Q: What does GGA-PBEsol give for trigonal Mg4S2SeTe in P3m1 (+1% biaxial strain in the (0001) plane)?
A: The lattice constant a is 4.248 Å, the lattice constant c is 13.34 Å, the density is 2.931 g/cm³, the mean distance to the nearest neighbour is 2.518 Å, the shortest distance from Mg to its first shell of neighbours is 2.440 Å and the longest distance from Mg to its first shell of neighbours is 2.810 Å.

Q: What does r²SCAN give for NiPt in Amm2 (-0.5% uniaxial strain along [001])?
A: The lattice constant a is 4.335 Å, the lattice constant b is 7.967 Å, the lattice constant c is 4.616 Å, the density is 15.86 g/cm³, the mean distance to the nearest neighbour is 2.585 Å and the shortest distance from Pt to its first shell of neighbours is 2.558 Å.

Task: estimate the GGA-PBEsol result for monoclinic Si2GeO6 in C2.
Answer: lattice constant a 8.666 Å, lattice constant b 4.931 Å, lattice constant c 5.511 Å, density 3.170 g/cm³, mean distance to the nearest neighbour 1.639 Å and β of the conventional cell 90.65 °

Task: estimate the GGA-PBEsol result for tetragonal Ni2Pt4CoMnFe4 in P4mm.
Answer: lattice constant a 2.657 Å, lattice constant c 21.52 Å, density 13.49 g/cm³ and mean distance to the nearest neighbour 2.564 Å

Task: estimate the r²SCAN result for orthorhombic CoIr4Ru3 in Amm2 (+3% uniaxial strain along [100]).
Answer: lattice constant a 3.897 Å, lattice constant b 7.513 Å, lattice constant c 7.500 Å, density 17.11 g/cm³, mean distance to the nearest neighbour 2.625 Å and shortest distance from Co to its first shell of neighbours 2.641 Å

Q: What does r²SCAN give for monoclinic SnV3O8 in P2 (+0.75% biaxial strain in the (100) plane)?
A: The lattice constant a is 4.503 Å, the lattice constant b is 5.550 Å, the lattice constant c is 4.975 Å, the density is 5.336 g/cm³, the mean distance to the nearest neighbour is 1.868 Å and the shortest distance from V to its first shell of neighbours is 1.824 Å.

Task: estimate the r²SCAN+D3(BJ) result for PtV2S6 in C2/m (+1% uniaxial strain along [010]).
Answer: lattice constant a 11.68 Å, lattice constant b 3.098 Å, lattice constant c 9.604 Å, density 5.166 g/cm³, mean distance to the nearest neighbour 2.343 Å and shortest distance from V to its first shell of neighbours 2.362 Å

Task: estimate the r²SCAN result for monoclinic WLaO4 in C2/c.
Answer: lattice constant a 6.994 Å, lattice constant b 11.62 Å, lattice constant c 5.121 Å, density 7.850 g/cm³, mean distance to the nearest neighbour 1.993 Å and β of the conventional cell 128.2 °

Q: What does HSE give for arsenopyrite-type IrN2 (-2.25% biaxial strain in the (100) plane)?
A: The lattice constant a is 4.845 Å, the lattice constant b is 4.776 Å, the lattice constant c is 4.748 Å, the density is 13.95 g/cm³, the mean distance to the nearest neighbour is 1.597 Å and the shortest distance from Ir to its first shell of neighbours is 1.993 Å.

Task: estimate the r²SCAN result for Lu6TaO12 in R-3 (-1% biaxial strain in the (0001) plane).
Answer: lattice constant a 9.533 Å, lattice constant c 9.183 Å, density 9.807 g/cm³, mean distance to the nearest neighbour 2.088 Å, shortest distance from Lu to its first shell of neighbours 2.143 Å and longest distance from Lu to its first shell of neighbours 2.527 Å

Q: What does r²SCAN give for tetragonal ZnSn2PbTe4 in P4mm (at 6 GPa)?
A: The lattice constant a is 4.294 Å, the lattice constant c is 12.08 Å, the density is 7.609 g/cm³, the mean distance to the nearest neighbour is 2.930 Å, the shortest distance from Sn to its first shell of neighbours is 2.897 Å and the longest distance from Sn to its first shell of neighbours is 3.226 Å.

Q: What does r²SCAN give for SrAg2Al3 in P6/mmm?
A: The lattice constant a is 5.625 Å, the lattice constant c is 4.414 Å, the density is 5.277 g/cm³ and the mean distance to the nearest neighbour is 2.824 Å.

Q: What does r²SCAN give for orthorhombic Mn6CrTi5 in Immm (-1.5% uniaxial strain along [010])?
A: The lattice constant a is 4.168 Å, the lattice constant b is 5.782 Å, the lattice constant c is 12.45 Å, the density is 6.872 g/cm³, the mean distance to the nearest neighbour is 2.489 Å and the shortest distance from Ti to its first shell of neighbours is 2.491 Å.

Q: What does HSE06+D3 give for trigonal Sb4S3Se2Te in P3m1 (+1.5% uniaxial strain along [1-100])?
A: The lattice constant a is 4.014 Å, the lattice constant c is 19.60 Å, the density is 5.330 g/cm³, the mean distance to the nearest neighbour is 2.755 Å, the shortest distance from S to its first shell of neighbours is 2.620 Å and the longest distance from S to its first shell of neighbours is 2.931 Å.

Q: What does r²SCAN give for orthorhombic PtMo2W in Amm2?
A: The lattice constant a is 3.950 Å, the lattice constant b is 7.904 Å, the lattice constant c is 7.941 Å, the density is 15.29 g/cm³ and the mean distance to the nearest neighbour is 2.786 Å.

Task: estimate the r²SCAN result for tetragonal Cd5S4Se in I4/m (+2% uniaxial strain along [001]).
Answer: lattice constant a 8.659 Å, lattice constant c 5.622 Å, density 6.060 g/cm³, mean distance to the nearest neighbour 2.694 Å, shortest distance from S to its first shell of neighbours 2.673 Å and longest distance from S to its first shell of neighbours 2.812 Å

Task: estimate the r²SCAN result for Sc6Mn3AlGa2C3 in C2/m (-1.6% uniaxial strain along [100]).
Answer: lattice constant a 9.616 Å, lattice constant b 6.455 Å, lattice constant c 7.403 Å, density 4.682 g/cm³, mean distance to the nearest neighbour 2.218 Å and shortest distance from C to its first shell of neighbours 1.834 Å

Q: What does r²SCAN give for trigonal Sn2NiAuCu in P3m1?
A: The lattice constant a is 4.334 Å, the lattice constant c is 5.407 Å, the density is 10.51 g/cm³ and the mean distance to the nearest neighbour is 2.631 Å.

Q: What does r²SCAN+D3(BJ) give for monoclinic MoWSSe3 in C2/m?
A: The lattice constant a is 26.42 Å, the lattice constant b is 3.266 Å, the lattice constant c is 5.657 Å, the density is 7.632 g/cm³, the mean distance to the nearest neighbour is 2.467 Å and the β of the conventional cell is 101.9 °.

Task: estimate the r²SCAN result for Sr2Zn3Al5 in P-4m2 (+3% biaxial strain in the (110) plane).
Answer: lattice constant a 4.365 Å, lattice constant c 11.49 Å, density 3.845 g/cm³, mean distance to the nearest neighbour 2.785 Å, shortest distance from Al to its first shell of neighbours 2.631 Å and longest distance from Al to its first shell of neighbours 2.717 Å

Task: estimate the r²SCAN result for hexagonal GaTi3N2 in P6_3/mmc (at 2.5 GPa).
Answer: lattice constant a 2.985 Å, lattice constant c 18.05 Å, density 5.755 g/cm³, mean distance to the nearest neighbour 2.185 Å, shortest distance from Ga to its first shell of neighbours 2.751 Å and longest distance from Ga to its first shell of neighbours 2.985 Å

Q: What does r²SCAN give for trigonal NbSi7C8 in P3m1?
A: The lattice constant a is 3.105 Å, the lattice constant c is 20.70 Å, the density is 3.705 g/cm³ and the mean distance to the nearest neighbour is 1.901 Å.

Task: estimate the r²SCAN result for orthorhombic WNbTa6C4N4 in Fmm2.
Answer: lattice constant a 5.743 Å, lattice constant b 5.952 Å, lattice constant c 20.58 Å, density 13.85 g/cm³, mean distance to the nearest neighbour 2.219 Å and shortest distance from W to its first shell of neighbours 2.233 Å

Task: estimate the r²SCAN result for Ba6SiGeO2 in I-42m (+1.5% uniaxial strain along [110]).
Answer: lattice constant a 7.607 Å, lattice constant c 10.75 Å, density 5.110 g/cm³, mean distance to the nearest neighbour 2.859 Å, shortest distance from Ge to its first shell of neighbours 3.431 Å and longest distance from Ge to its first shell of neighbours 3.803 Å